Calculated properties

At the GGA-PBEsol level, a substitutional Hf impurity at the Sc site (Hf_Sc) in Rb₂YScSe₄ [#10] (substitution level 1/4) (remark: doubtful) shows a total spin magnetic moment of the cell of 0.093 μB and a largest atomic spin magnetic moment of 0.013 μB.
According to r²SCAN+D4, a substitutional Bi impurity at the Cd site (Bi_Cd) in K₂CaCdSb₂ [#115] (substitution level 1/4) (remark: doubtful: the moment doesn't fit the electron count, so bands are partly filled on this k-mesh) has a total spin magnetic moment of the cell of 0.735 μB and a largest atomic spin magnetic moment of 0.230 μB.
According to HSE06 hybrid DFT, a substitutional Bi impurity at the S site (Bi_S) (next to 3 Cd and 1 Mg) in Mg₂Cd₃HgS₆ [#8] (substitution level 1/18) has a total spin magnetic moment of the cell of 1 μB and a largest atomic spin magnetic moment of 0.320 μB.
According to r2SCAN meta-GGA, Au substituting for Hg (site 3 of 3) in Hg3Zn3SeTe5 [Pm] (1 in 6) (remark: doubtful: the moment doesn't fit the electron count, so bands are partly filled on this k-mesh) has a total spin magnetic moment of the cell of 0.630 μB and a largest atomic spin magnetic moment of 0.086 μB.
According to DFT-LDA, Pb substituting for Ga (site 2 of 3) in ScIn2Ga3N6 [P3m1] (16.7% Pb) (remark: doubtful) has a total spin magnetic moment of the cell of 0.466 μB and a largest atomic spin magnetic moment of 0.121 μB.
At the GGA-PBEsol level, H substituting for O in tetragonal LaVO4 [I41/amd] (3.12% H) shows a total spin magnetic moment of the cell of 0.926 μB and a largest atomic spin magnetic moment of 0.541 μB.
At the N12 level, a substitutional vanadium impurity at the Pt site in PtCu₃ [#221] (substitution level 1/8) (remark: doubtful) shows a total spin magnetic moment of the cell of 3.046 μB.
At the optPBE-vdW level, a substitutional Sb impurity at the Si site (Sb_Si) in Cu₂ZnSiS₄ [#7] (substitution level 1/4) shows a total spin magnetic moment of the cell of 0.940 μB and a largest atomic spin magnetic moment of 0.109 μB.
At the SCAN level, a substitutional Sn impurity at the Te site (Sn_Te) in beta-TeO₃ (substitution level 1/8) shows a total spin magnetic moment of the cell of 2 μB and a largest atomic spin magnetic moment of 0.180 μB.
According to r²SCAN-L, a neutral H vacancy defect (v_H) in LiH₃N₃C₃O₃Cl [#160] (supercell size: 28 atoms) has a total spin magnetic moment of the cell of 1 μB and a largest atomic spin magnetic moment of 0.415 μB.
According to GGA-PBEsol, a substitutional Cl impurity at the O site (Cl_O) in CaOF [#12] (substitution level 1/8) has a total spin magnetic moment of the cell of 1 μB and a largest atomic spin magnetic moment of 0.649 μB.
At the DD-RSH-CAM level, a substitutional Si impurity at the B site (Si_B) (site 2 of 2) in beta-CuB₄O₇ (substitution level 1/16) shows a total spin magnetic moment of the cell of 3 μB and a largest atomic spin magnetic moment of 0.909 μB.